DFT results

At the PBE0 level, Ca5(BO3)3Cl (space group C2221, orthorhombic) shows a calculated Eg of 6.63 eV. According to the RPA on formation and cohesion (on r2SCAN's orbitals), cadmium pyroniobate (space group Fd-3m, cubic) has a cohesive energy in the random-phase approximation of 5.28 eV atom⁻¹ and a formation energy from exact exchange plus RPA correlation (EXX+RPA) of -2.26 eV atom⁻¹. According to r2SCAN+rVV10, Cs4InI5 (space group I4) has a shear modulus of 4 GPa and a Young's modulus (Y) of 11 GPa. At the r2SCAN+rVV10 level, Rb2SnTe5 (space group I4/mcm, tetragonal) shows a shear modulus of 12 GPa and a Young's modulus (Y) of 30 GPa. According to AFQMC on cohesion (against r2SCAN), fluorite calcium fluoride has a change in cohesive energy on going from DFT to auxiliary-field QMC of -0.08 eV atom⁻¹. According to r2SCAN, Gd3Co2Ge4 (space group C2/m, monoclinic) has a shear modulus of 58 GPa and a Young's modulus (Y) of 144 GPa. At the r2SCAN level, Na8Si7O18 (space group R-3m, rhombohedral) shows a theoretical density of 3.02 g/cm³, a formation energy with respect to competing phases of 30 meV atom⁻¹ and an atomization energy per atom of 5.47 eV atom⁻¹. At the r2SCAN+DMFT at 600 K, paramagnetic level, LiMn2N3 (space group Cmc21, orthorhombic) shows a largest equal-time local moment ⟨m_z²⟩^(1/2) from dynamical mean-field theory (DMFT) of 2.28 μ_B and a paramagnetic DMFT band gap of 0.0 eV. According to HSE06, CrTiO4 (space group P21/c) has a calculated Eg of 1.09 eV. At the r2SCAN level, AcVO4 (space group I41/a, tetragonal) shows an average volume per atom of 14.5 Å^3/atom. According to PBEsol, ZrTiCr4 (space group P-3m1, trigonal) has a net magnetization of 0.00 Bohr magnetons per atom. At the r2SCAN+rVV10 level, Ca2CdAs2 (space group Cm, monoclinic) shows a shear modulus of 34 GPa and a Young's modulus (Y) of 85 GPa.